nickel boride Ni4B (R-3m, #166) by SevenNet-0 (machine-learned potential) → elastic stiffness c44 26.45 GPa, Poisson's ratio (Hill) 0.401, isotropic aggregate VP 5.233 km/s, speed of sound (shear waves, polycrystal) 2.132 km/s, θD^el 330.6 K
lanthanum bismuth aluminum oxide LaBiAl2O6 (P4/mmm, #123) by DFT-r2SCAN → volume 10.7 Å3/atom
iridium indium boride Ir2InB (Cmcm, #63), +1% [010] uniaxial strain by DFT-r2SCAN → volume 13.9 Å3/atom
indium gallium aluminum nitride InGaAlN3 (Pmm2, #25), Pmm2 configuration, 60% heteroatomic pairs by DFT-r2SCAN → volume 12.3 Å3/atom